Computed values

LAK on r²SCAN geometries predicts that an O atom (bonded to 1 In, 1 Ga and 1 Zn; to 1 In, 1 Ga and 2 Zn without the defect; 1.84 Å from the defect) at interstitial H (charge +1; as a hydroxyl; nearest metals Zn at 2.4 Å, Ga at 2.4 Å, Zn at 2.6 Å, In at 2.7 Å and Ga at 3.3 Å) in amorphous In-Ga-Zn oxide (In:Ga:Zn = 1:1:4) (remark: such values missed their lab check; a learned potential made the glass; includes a lasting rearrangement of the glass) has an oxygen-17 quadrupolar coupling C_Q of 2.30 MHz.

r2SCAN meta-GGA gives He bound to the Rh vacancy in rhodium silicide (space group Pnma) (He next to 6 Si and 4 Rh, including the vacancy's formation, He taken from He gas, removed Rh referred to the pure element) (remark: not checked against measurements) a heat of solution without zero-point correction of 4.51 eV and an E_sol (with ZPE) of 4.61 eV.

HSE06 hybrid DFT gives a Si-for-B substitution next to a Si-for-B substitution in boron nitride (space group F-43m) (charge +1, spin 1/2, about C2v symmetry, nucleus: Si with 4 N at 1.70 to 1.73 Å, part of the defect and with the most spin, mean of 2 alike) (remark: the isotropic part lacks core polarization) a ²⁹Si Fermi contact term of -61.3 MHz and an axial component b of the ²⁹Si hyperfine tensor (A∥ = a + 2b) of -23.6 MHz.

PBEsol on r²SCAN geometries predicts that Co on Al's site at the antiphase boundary on (112) in NiAl (space group Pm-3m) (with a shift of 1/2[11-1]) (remark: not checked against measurements) has an E_seg at the site nearest the fault plane, negative for binding of -0.597 eV.

r2SCAN meta-GGA predicts that Ga-site Cu at an a-type TED in gallium nitride (space group P63mc) (Burgers vector 1/3⟨11-20⟩, line along [0001], glide plane (1-100), core structure: 8 ring, one defect per 10.4 Å of line) has a Cu nearest-neighbour distance at the dislocation core (q = -1) of 1.89 angstrom, a Löwdin atomic charge of Cu at the dislocation core (defect charge state -1) of 1.10 e, a Hirshfeld μ(Cu), core site, charge state -1 of 0.41 μ_B, a core-centre distance of the minimum-energy site, charge -1 of 0.7 angstrom and an excess Voronoi volume of its most stable site in the clean dislocation core, for charge state -1 of 6.8 %.

PBEsol on r²SCAN geometries predicts that a Cd-for-Ni substitution in nickel monosilicide (space group Pnma) (remark: not checked against measurements) has a dissolution energy of Cd with elemental bulk Cd and Ni as reference states of 3.51 eV.

RPBE//rev-vdW-DF2 gives the reaction Rh(acac)(cod)* → Rh(cyclo[CH2CH2CHCHCH2CHCHCH])(acac)* + H* on Rh(211) precovered with 7.3 CO per nm² (1.78 nm² cell, acac: acetylacetonate, cod: 1,5-cyclooctadiene) (remark: it binds differently on the clean surface) a transition-state destabilization relative to the clean surface, both energies referenced to the gas (positive = less stable) of 4.00 eV.

r2SCAN meta-GGA predicts that amorphous Zr2Al2O7 with one added Ir atom (charge +1, Fermi level at mid-gap, mean over cells' lowest sites) (remark: not checked against measurements; a learned potential made the glass) has an E_sol vs. bulk Ir of 2.93 eV and an insertion energy relative to an isolated Ir atom of -4.17 eV.

collision-limit rate theory on PW6B95-D3(BJ)//ωB97X-D3(BJ) predicts that ScBr3 + HN(CH3)2 → Sc(N(CH3)2)Br2 + HBr (protonolysis, gas phase) (remark: the same calculation in ωB97M-V missed its lab check on rates; no saddle was found, and the real rate may be far lower; the pair may be trapped as a complex) has a common logarithm of an upper bound on the second-order rate coefficient in cm³ molecule⁻¹ s⁻¹ at 100 °C in the infinite-pressure limit of -21.3, a common logarithm of an upper bound on the second-order rate coefficient in cm³ molecule⁻¹ s⁻¹ at 200 °C in the infinite-pressure limit of -18.9, a common logarithm of an upper bound on the second-order rate coefficient in cm³ molecule⁻¹ s⁻¹ at 300 °C in the infinite-pressure limit of -17.3 and a common logarithm of an upper bound on the second-order rate coefficient in cm³ molecule⁻¹ s⁻¹ at 400 °C in the infinite-pressure limit of -16.2.

LAK on r²SCAN geometries gives an O atom (bonded to 1 In and 2 Ga; 2.66 Å from the defect) at an O vacancy with one H 4.1 Å away (charge +1; as H on metal; the missing O was bonded to 3 Ga; the metals nearest to the vacant site are Ga at 2.2 Å, Ga at 2.6 Å, Ga at 2.9 Å, Ga at 3.1 Å and Ga at 3.1 Å) in amorphous InGaO_x (In/Ga = 1/5) (remark: such values missed their lab check; a learned potential made the glass) an oxygen-17 quadrupolar coupling C_Q of -3.79 MHz.

HSE06 hybrid DFT predicts that a P-for-Si substitution next to an interstitial H atom in sinoite (disilicon dinitride oxide) (in its lowest form at each charge) (remark: not checked against measurements) has a lowest eigenvalue of the elastic dipole tensor in charge state 0 (positive for lattice expansion) of -6.1 eV, a P_2 (q = 0), elastic dipole tensor eigenvalue with P_1 ≤ P_2 ≤ P_3 (positive for expansion) of -2.1 eV and a maximum eigenvalue of the elastic dipole tensor P_ij for q = 0 (positive = expansive) of 3.0 eV.

harmonic transition-state theory on optB88-vdW//rev-vdW-DF2 predicts that the HCl* → Cl* + H* step on Si-terminated NbSi2(10-12) carrying a preadsorbed chlorine density of 5.2 per nm² (1.53 nm² cell) (remark: the same calculation in rev-vdW-DF2 missed its lab check on clean surfaces' barriers) has a decadic logarithm of the forward rate coefficient in s⁻¹ at 200 °C of 9.7, a decadic logarithm of the forward rate coefficient in s⁻¹ at 300 °C of 10.1, a decadic logarithm of the forward rate coefficient in s⁻¹ at 400 °C of 10.4 and a lg(k_rev/s⁻¹) at 300 °C, site-normalised, unit coverages of 1.2.

LAK on r²SCAN geometries predicts that an O atom (bonded to 3 Ga; 2.74 Å from the defect) at an O vacancy (charge +2; the missing O was bonded to 3 Ga; nearest metals Ga at 2.3 Å, Ga at 2.4 Å, Ga at 2.7 Å, Zn at 2.9 Å and Ga at 3.1 Å) in amorphous GaZnO_x (Ga/Zn = 2/1) (remark: such values missed their lab check; a learned potential made the glass; includes a lasting rearrangement of the glass) has an oxygen-17 quadrupolar coupling C_Q of 5.36 MHz.

transition-state theory with Eckart tunneling on PBE0-D3(BJ)//ωB97X-D3(BJ) predicts that the gas-phase abstraction Ru(CH2CHCHCH2)(PhEt) + NH2 → Ru(cyclo[C(CHCH3)CHCHCHCHCH])(CH2CHCHCH2) + NH3 (PhEt: ethylbenzene) (remark: not checked against measurements) has a log10 k at 100 °C (high-pressure limit, k in cm³ molecule⁻¹ s⁻¹) of -14.2, a log10 k at 200 °C (high-pressure limit, k in cm³ molecule⁻¹ s⁻¹) of -14.0, a log10 k at 300 °C (high-pressure limit, k in cm³ molecule⁻¹ s⁻¹) of -13.9 and a log10 k at 400 °C (high-pressure limit, k in cm³ molecule⁻¹ s⁻¹) of -13.8.

r²SCAN on r²SCAN+rVV10 geometries gives the reaction La-O + NH3 → La-NH2 + H-O of one molecule with one La-O bond in La2O3 in non-crystalline form (at one 2.46 Å bond picked as typical, with the attacked La bonded to 7 O, and the leaving O to 4 La at angles of 104°, 106° and 135° to the bond) (remark: barely checked against measurements; a learned potential made the glass; other bonds change too; probably about 0.2 eV too low, to judge by coupled cluster on molecules; the search is unsure in glasses with a metal; includes the molecule's move from another atom, where it may react more easily; the attacked bond doesn't fully break) a ΔE‡ relative to the molecule's lowest minimum beside the bond of 1.15 eV.

rev-vdW-DF2//r²SCAN+rVV10 predicts that the reaction GaMe3 → GaMe2* + Me* (dissociative adsorption) on adsorbate-free Ge(100) reconstructed p(2×2) with buckled dimers (1.28 nm² cell) (remark: not checked against measurements) has an adsorption energy of the reactant before it reacts (negative values mean binding) of -0.42 eV, a reaction energy with the separated reactants as the zero of energy, to the product of -1.68 eV and an energy of reaction from isolated reactants to product, at the best site identified of -1.72 eV.